Simulation summary

| compound | space group | method | remark | result | experiment |
|---|---|---|---|---|---|
| C13H17BrCl2N2OPtS | P-1 | hybrid DFT (HSE06) | - | computed smallest direct band-gap energy Eg,dir 4.82 eV; computed band-gap energy (incl. SOC) 4.70 eV; computed min. direct gap (incl. SOC) 4.77 eV | - |
| Ba2CrO5 | I4mm, no. 107 | hybrid DFT (HSE06) | - | computed smallest direct band-gap energy Eg,dir 2.65 eV; computed band-gap energy (incl. SOC) 2.54 eV | - |
| C6H12BO4N2Br | P1, no. 1 | hybrid DFT (HSE06) | - | computed smallest direct band-gap energy Eg,dir 5.45 eV; computed band-gap energy (incl. SOC) 5.30 eV; computed min. direct gap (incl. SOC) 5.34 eV | - |
| Ba2Ce3O8 | C2/m, no. 12 | DFT (r2SCAN) | - | computed smallest direct band-gap energy Eg,dir 2.68 eV | - |
| BaMnBr4 | I41/amd | hybrid DFT (HSE06) | - | computed smallest direct band-gap energy Eg,dir 5.29 eV | - |
| CsKSnF4 | I4mm, no. 107 | hybrid DFT (HSE06) | - | computed smallest direct band-gap energy Eg,dir 4.94 eV; computed band-gap energy (incl. SOC) 4.65 eV; computed min. direct gap (incl. SOC) 4.88 eV | - |
| EuMg2Sb2 | P-3m1, no. 164 | r²SCAN+rVV10 | - | computed smallest direct band-gap energy Eg,dir 0.25 eV; computed band-gap energy (incl. SOC) 0.00 eV | - |
| RaPbSe2 | Pmm2, no. 25 | r²SCAN+rVV10 | - | computed smallest direct band-gap energy Eg,dir 1.41 eV; computed band-gap energy (incl. SOC) 0.75 eV | - |
| Mg2MnBr6 | P-31m, no. 162 | hybrid DFT (HSE06) | - | computed smallest direct band-gap energy Eg,dir 5.01 eV | - |
| CaIn2Te4 | I422, no. 97 | hybrid DFT (HSE06) | - | computed smallest direct band-gap energy Eg,dir 1.65 eV; computed band-gap energy (incl. SOC) 1.19 eV; computed min. direct gap (incl. SOC) 1.62 eV | - |
| K2Ac2RhO7 | R-3c, no. 167 | hybrid DFT (HSE06) | - | computed smallest direct band-gap energy Eg,dir 1.22 eV | - |
| LiTiCoH6 | F-43m, no. 216 | hybrid DFT (HSE06) | - | computed smallest direct band-gap energy Eg,dir 0.19 eV | - |
| Na3Sc2PuSe6 | C2/m, no. 12 | hybrid DFT (HSE06) | - | computed smallest direct band-gap energy Eg,dir 2.56 eV | - |
| YAlO2S | P4mm, no. 99 | hybrid DFT (HSE06) | - | computed smallest direct band-gap energy Eg,dir 4.67 eV; computed band-gap energy (incl. SOC) 4.63 eV | - |
| KOsOF4 | C2/m, no. 12 | hybrid DFT (HSE06) | - | computed smallest direct band-gap energy Eg,dir 2.57 eV | - |
| NiCr2O4 | I41/amd, no. 141 | hybrid DFT (HSE06) | - | computed smallest direct band-gap energy Eg,dir 3.29 eV | NiCr2O4 (spinel, Fd-3m): optical gap = 1.8 eV (ceramic, 298 K, direct-transition plot, UV-Vis absorption) |
| Cs2Au2ZrTe4 | C222 | hybrid DFT (HSE06) | - | computed smallest direct band-gap energy Eg,dir 2.19 eV; computed band-gap energy (incl. SOC) 1.85 eV; computed min. direct gap (incl. SOC) 2.13 eV | - |
| TbBS3 | Pna21 | hybrid DFT (HSE06) | 4f levels left out | computed smallest direct band-gap energy Eg,dir 3.37 eV | - |
| CsAgSeBr6 | P312 | hybrid DFT (HSE06) | - | computed smallest direct band-gap energy Eg,dir 2.60 eV; computed band-gap energy (incl. SOC) 2.44 eV; computed min. direct gap (incl. SOC) 2.44 eV | - |
| ScPaVO6 | C2, no. 5 | hybrid DFT (HSE06) | - | computed smallest direct band-gap energy Eg,dir 2.84 eV; computed band-gap energy (incl. SOC) 2.83 eV | - |
| Y3IrO6 | R-3, no. 148 | hybrid DFT (HSE06) | - | computed smallest direct band-gap energy Eg,dir 3.85 eV; computed band-gap energy (incl. SOC) 3.64 eV; computed min. direct gap (incl. SOC) 3.64 eV | - |
| Ag3CuS2 | I41/a, no. 88 | hybrid DFT (HSE06) | - | computed smallest direct band-gap energy Eg,dir 1.96 eV; computed band-gap energy (incl. SOC) 1.94 eV | Ag3CuS2 (jalpaite, I41/amd): band gap = 1.05 eV (298 K, direct); Ag3CuS2 (tetragonal, I41/amd): band gap = 1.05 eV (298 K, direct, approximate value) |
| RbTl3(SeO4)2 | P-3m1, no. 164 | DFT (r2SCAN) | - | computed smallest direct band-gap energy Eg,dir 3.78 eV; computed band-gap energy (incl. SOC) 3.58 eV | - |
| FrNa2NbSe4 | I-42m, no. 121 | hybrid DFT (HSE06) | - | computed smallest direct band-gap energy Eg,dir 2.56 eV; computed band-gap energy (incl. SOC) 2.48 eV; computed min. direct gap (incl. SOC) 2.48 eV | - |
| ReClF3 | P-1 | r²SCAN+rVV10 | - | computed smallest direct band-gap energy Eg,dir 1.56 eV; computed band-gap energy (incl. SOC) 1.42 eV | - |
| MnAs2O7 | P21, no. 4 | r²SCAN+U | - | computed smallest direct band-gap energy Eg,dir 2.06 eV | - |
| K2LaSbTe4 | P2/m, no. 10 | hybrid DFT (HSE06) | - | computed smallest direct band-gap energy Eg,dir 1.88 eV; computed band-gap energy (incl. SOC) 1.55 eV; computed min. direct gap (incl. SOC) 1.67 eV | - |
| claudetite (As2O3) | P21/c, no. 14 | hybrid DFT (HSE06) | - | computed smallest direct band-gap energy Eg,dir 5.23 eV; computed band-gap energy (incl. SOC) 5.01 eV | band gap = 4.0 eV (monoclinic) |
| K2CoF5 | Pmmm | hybrid DFT (HSE06) | - | computed smallest direct band-gap energy Eg,dir 4.06 eV | - |
| AgInSnSe4 | I-4 | hybrid DFT (HSE06) | - | computed smallest direct band-gap energy Eg,dir 1.56 eV; computed band-gap energy (incl. SOC) 1.44 eV; computed min. direct gap (incl. SOC) 1.44 eV | AgInSnSe4 (tetragonal): band gap = 0.94 eV |
| alpha-PrB3O6 | - | hybrid DFT (HSE06) | 4f levels left out | computed smallest direct band-gap energy Eg,dir 7.39 eV | - |
| Cs3Tl3VI8 | R-3m, no. 166 | r²SCAN+U+rVV10 | - | computed smallest direct band-gap energy Eg,dir 2.85 eV; computed band-gap energy (incl. SOC) 2.48 eV | - |